First-principles data

formula	space group	case	method	calculated E_gap [eV]
YAlO3 (yttrium monoaluminate)	R-3c, rhombohedral	(11-20) facet, 10.6 Å thick	RPBE	4.1